ammonium tin tribromide (NH₄SnBr₃) in Pnma
functional: r2SCAN+rVV10
enthalpy of formation: -0.67 eV per atom